DFT results

- splitting by F⁻, with water as the solvent, of the Nb–N bond in the NbO(OH)2-NHNbO(OH)2 cluster used to model the oxidised surface of a nitride of niobium, with 3 extra explicit water molecules and 1 M etchant, route where the new group first attaches to the metal: PBE0-D3(BJ)/SMD//B3LYP-D4 (remark: this method missed its lab check; includes the metal's uptake of water; the metal may hold too few waters; forms with a further bridge, which can be much lower, were left out) complexation free energy at 25 °C (reactant complex minus separated reactants) -42.9 kJ/mol, first transition-state free energy referenced to the reactants at infinite separation (niobium–fluorine bond formation, 25 °C) -32.3 kJ/mol, relative free energy of the pre-cleavage intermediate carrying a new non-aqua ligand on the metal (25 °C, sum of isolated reactants set to zero) -77.3 kJ/mol, Gibbs free energy of the product complex relative to the separated reactants at 25 °C -115.3 kJ/mol
- aqueous cleavage of the Hf-O bond of Hf(OH)3-OZr(OH)3 (a cluster model of doped or mixed HfO2) by H2O2 (keeping its O-O bond), with 3 extra explicit water molecules and 1 M etchant, route where the new group first attaches to the metal: ωB97M-V/SMD//B3LYP-D4 (remark: this method missed its lab check; includes the metal's uptake of water; the metal may hold too few waters; forms with a further bridge, which can be much lower, were left out) complexation free energy at 25 °C (reactant complex minus separated reactants) -40.4 kJ/mol, first transition-state free energy referenced to the reactants at infinite separation (hafnium–oxygen bond formation, 25 °C) -32.2 kJ/mol, Gibbs energy change at 25 °C from the separated reactants to the first intermediate (bond uncleaved, metal bearing a new group other than water) -65.7 kJ/mol, ΔG‡(TS2, H transfer) measured from the separated reactants at 25 °C -65.3 kJ/mol, ΔG of the second intermediate vs. separated reactants (bond intact, new ligand other than H2O on the metal, 25 °C) -73.4 kJ/mol, ΔG of TS3 vs. separated reactants (Hf-O bond forming, 2 H transfers, 25 °C) -53.6 kJ/mol
- aqueous cleavage of the Si-O bond of Si(OSiH3)3-OH (a cluster model of SiO2) by OH⁻, microsolvated by 3 extra waters, 1 mol/L etchant, associative route: ωB97M-V/C-PCM//B3LYP-D4 (remark: this method missed its lab check) complexation free energy at 25 °C (reactant complex minus separated reactants) -21.8 kJ/mol, G(TS1) − ΣG(isolated reactants) at 25 °C (Si–O bond formation and 2 H transfers) 41.1 kJ/mol, relative Gibbs energy of the intermediate adduct (25 °C, separated reactants taken as zero) -7.7 kJ/mol, relative Gibbs energy of TS2 at 25 °C (Si-O cleavage and 2 H transfers, separated reactants set to zero) 39.0 kJ/mol, Gibbs free energy of the product complex relative to the separated reactants at 25 °C -24.0 kJ/mol
- aqueous hydrolysis of the Si–O bond in the Ga silicate model cluster Si(OH)3-OGa(OH)2(H2O) with the assistance of H3PO4, microsolvated by 3 extra waters, 1 mol/L etchant, associative route: LC-ωPBE-D3(BJ)/SMD//B3LYP-D4 (remark: this method missed its lab check; includes the metal's uptake of water; the metal may hold too few waters; forms with a further bridge, which can be much lower, were left out) complexation free energy at 25 °C (reactant complex minus separated reactants) -23.9 kJ/mol, G_rel of the 1st intermediate (adduct, T = 25 °C, referenced to separated reactants) 41.3 kJ/mol, relative Gibbs energy of TS2 (2 H transfers, 25 °C, separated reactants = 0) 45.9 kJ/mol, relative free energy at 25 °C of the adduct formed as the second intermediate, with the sum of the isolated reactants set to zero 46.4 kJ/mol, G(TS3, 2 H transfers) − ΣG(isolated reactants) at 25 °C 50.5 kJ/mol, Gibbs energy of the third reaction intermediate (adduct) minus the summed Gibbs energies of the individual reactants at 25 °C 44.7 kJ/mol
- oxidation of the SiGe model compound SiH2(GeH3)–H at the Si–H bond with HO2⁻ in aqueous solution, reactants plus 3 explicit H2O, etchant conc. 1 M, multistep oxidative route: DLPNO-CCSD(T)/CBS//B3LYP-D4 plus ωB97M-V/SMD solvation (remark: this method missed its lab check) complexation free energy at 25 °C (reactant complex minus separated reactants) 17.9 kJ/mol, first transition-state free energy referenced to the reactants at infinite separation (silicon–oxygen bond formation, 25 °C) 36.8 kJ/mol, relative Gibbs energy of the intermediate adduct (25 °C, separated reactants taken as zero) 13.4 kJ/mol, free energy of the second transition state (H–O bond forming, Si–H and O–O bonds breaking, hydrogen transfer) with respect to the isolated reactants at 25 °C 69.2 kJ/mol, Gibbs free energy of the product complex relative to the separated reactants at 25 °C -430.7 kJ/mol
- NH2O⁻ attack on cluster-modeled low-k organosilicate (Si(OH)3-CH3) in water with Si-C bond rupture, microsolvated by 3 extra waters, 1 mol/L etchant, associative route: DLPNO-CCSD(T)/CBS//B3LYP-D4 plus ωB97M-V/SMD solvation (remark: this method missed its lab check) complexation free energy at 25 °C (reactant complex minus separated reactants) -11.9 kJ/mol, first transition-state free energy referenced to the reactants at infinite separation (silicon–oxygen bond formation, 25 °C) 27.6 kJ/mol, relative Gibbs energy of the intermediate adduct (25 °C, separated reactants taken as zero) 16.7 kJ/mol, ΔG(isolated reactants → transition state 2) for Si–C cleavage accompanied by H transfer at 25 °C 127.0 kJ/mol, Gibbs free energy of the product complex relative to the separated reactants at 25 °C -96.5 kJ/mol
- the aqueous cleavage of the Si-Cl bond of Si(OH)3-Cl by water, 3 further explicit waters, in pure water, associative path: LC-ωPBE-D3(BJ)/SMD//B3LYP-D4 (remark: this method missed its lab check) complexation free energy at 25 °C (reactant complex minus separated reactants) 6.6 kJ/mol, first transition-state free energy referenced to the reactants at infinite separation (silicon–oxygen bond formation, 25 °C) 45.0 kJ/mol, relative Gibbs energy of the intermediate adduct (25 °C, separated reactants taken as zero) 24.3 kJ/mol, ΔG‡(TS2) with respect to the separated reactants for Si–Cl bond scission at 25 °C 27.3 kJ/mol, Gibbs free energy of the product complex relative to the separated reactants at 25 °C -16.7 kJ/mol
- Si–Si bond cleavage in the silicon cluster model Si(SiH3)F2-SiH3 by two HF molecules in aqueous solution, associative mechanism, 3 additional explicit waters, preformed etchant complex at 1 mol/L: ωB97M-V/C-PCM//B3LYP-D4 (remark: this method missed its lab check) complexation free energy at 25 °C (reactant complex minus separated reactants) 37.2 kJ/mol, first transition-state free energy referenced to the reactants at infinite separation (silicon–fluorine bond formation, 25 °C) 40.5 kJ/mol, relative Gibbs energy of the intermediate adduct (25 °C, separated reactants taken as zero) 40.6 kJ/mol, relative Gibbs energy of TS2 at 25 °C (Si-Si bond cleavage and 3 H transfers, separated reactants = 0) 106.0 kJ/mol, Gibbs free energy of the product complex relative to the separated reactants at 25 °C -103.3 kJ/mol
- the aqueous cleavage of the Si-Cl bond of SiH(SiH3)2-Cl (a cluster model of silicon after a halogen's etch) by OH⁻, 3 further explicit waters, etchant at 1 mol/L, direct path with no adduct: ωB97M-V/C-PCM//B3LYP-D4 (remark: this method missed its lab check) complexation free energy at 25 °C (reactant complex minus separated reactants) 37.1 kJ/mol, Gibbs free energy of the product complex relative to the separated reactants at 25 °C -90.9 kJ/mol
- aqueous Si-N bond scission in Si(NH2)3-NH2 (a cluster representing silicon nitride) by HF in the presence of H3O⁺, associative mechanism, 3 additional explicit waters, preformed etchant complex at 1 mol/L: PBE0-D3(BJ)/SMD//B3LYP-D4 (remark: this method missed its lab check) complexation free energy at 25 °C (reactant complex minus separated reactants) -52.4 kJ/mol, first transition-state free energy referenced to the reactants at infinite separation (silicon–oxygen bond formation, 25 °C) -38.3 kJ/mol, G_rel of the 1st intermediate (adduct, T = 25 °C, referenced to separated reactants) -78.9 kJ/mol, ΔG‡(TS2, H transfer) measured from the separated reactants at 25 °C -70.2 kJ/mol, relative free energy at 25 °C of the adduct formed as the second intermediate, with the sum of the isolated reactants set to zero -107.5 kJ/mol, G(TS3, 2 H transfers) − ΣG(isolated reactants) at 25 °C -97.6 kJ/mol
- splitting of the silicon–hydrogen bond of Si(GeH3)F2–H (a cluster mimicking SiGe) by HF dissolved in water, microsolvated by 3 extra waters, 1 mol/L etchant, associative route: DLPNO-CCSD(T)/CBS//B3LYP-D4 plus ωB97M-V/SMD solvation (remark: this method missed its lab check) complexation free energy at 25 °C (reactant complex minus separated reactants) 31.9 kJ/mol, relative Gibbs energy of the intermediate adduct (25 °C, separated reactants taken as zero) 23.4 kJ/mol, Gibbs free energy ΔG at 25 °C of the second transition state, in which the Si–H bond breaks and hydrogen is transferred, referenced to infinitely separated reactants 62.4 kJ/mol, Gibbs free energy of the product complex relative to the separated reactants at 25 °C -63.3 kJ/mol
- attack of aqueous HCl on native silicon oxide (modeled by the Si(OSiH3)3-H cluster) with rupture of the Si–H bond, with 3 extra waters treated explicitly, 1 mol L⁻¹ preassembled etchant, direct pathway involving no adduct: ωB97M-V/SMD//B3LYP-D4 (remark: this method missed its lab check) complexation free energy at 25 °C (reactant complex minus separated reactants) 28.1 kJ/mol, G(TS) − ΣG(isolated reactants) at 25 °C for Si–Cl formation and Si–H scission with transfer of 2 H 132.7 kJ/mol, Gibbs free energy of the product complex relative to the separated reactants at 25 °C -19.9 kJ/mol
- aqueous cleavage of the Ge-F bond of [GeF5-F]²⁻ by OH⁻, 1 M etchant, +3 explicit H2O, dissociative route: LC-ωPBE-D3(BJ)/SMD//B3LYP-D4 (remark: this method missed its lab check; continuum solvation is poor at so high a charge) complexation free energy at 25 °C (reactant complex minus separated reactants) 38.2 kJ/mol, Gibbs free energy of the intermediate (bond cleaved, nothing in its place) relative to the separated reactants at 25 °C 137.4 kJ/mol, Gibbs free energy of the product complex relative to the separated reactants at 25 °C 2.6 kJ/mol
- the aqueous cleavage of the Si-O bond of SiF2-O in the ring SiF2O(SiH2O)3 (a cluster model of SiO2) by OH⁻, 3 further explicit waters, etchant at 1 mol/L, associative path: PBE0-D3(BJ)/SMD//B3LYP-D4 (remark: this method missed its lab check) complexation free energy at 25 °C (reactant complex minus separated reactants) 34.6 kJ/mol, Gibbs free energy of the first transition state (Si-O bond formation and H transfer) relative to the separated reactants at 25 °C 43.7 kJ/mol, relative Gibbs energy of the intermediate adduct (25 °C, separated reactants taken as zero) -48.6 kJ/mol, ΔG‡(TS2) with respect to the separated reactants for Si–O bond scission at 25 °C 8.2 kJ/mol, Gibbs free energy of the product complex relative to the separated reactants at 25 °C -41.5 kJ/mol
- wet-etch reaction in which aqueous HF2⁻ breaks the Si-Si bond of silicon modeled as a SiH2(OH)-Si(OH)3 cluster, microsolvated by 3 extra waters, 1 mol/L etchant, associative route: ωB97M-V/SMD//B3LYP-D4 (remark: this method missed its lab check) complexation free energy at 25 °C (reactant complex minus separated reactants) 3.3 kJ/mol, Gibbs free energy of the first transition state (Si-F bond formation and H transfer) relative to the separated reactants at 25 °C 56.0 kJ/mol, G_rel of the 1st intermediate (adduct, T = 25 °C, referenced to separated reactants) 0.1 kJ/mol, G(TS2) − ΣG(isolated reactants) for the Si–F bond-forming step at 25 °C 70.4 kJ/mol, relative free energy at 25 °C of the adduct formed as the second intermediate, with the sum of the isolated reactants set to zero 39.9 kJ/mol, Gibbs energy of the third transition state relative to the separated reactants (Si-Si breaks, 25 °C) 73.0 kJ/mol
- the aqueous cleavage of the Si-C bond of Si(OH)3-CH2OH (a cluster model of a low-k film, as made or after a plasma) by HF, 3 further explicit waters, etchant at 1 mol/L, associative path: r²SCAN-D4/SMD//B3LYP-D4 (remark: this method missed its lab check) complexation free energy at 25 °C (reactant complex minus separated reactants) 7.8 kJ/mol, G(TS1) − ΣG(isolated reactants) at 25 °C (Si–F bond formation and 3 H transfers) 49.9 kJ/mol, relative Gibbs energy of the intermediate adduct (25 °C, separated reactants taken as zero) 14.2 kJ/mol, Gibbs energy at 25 °C of the second activated complex (Si–C bond scission and 4 hydrogen transfers) taking the separated reactants as zero 131.5 kJ/mol, Gibbs free energy of the product complex relative to the separated reactants at 25 °C -122.8 kJ/mol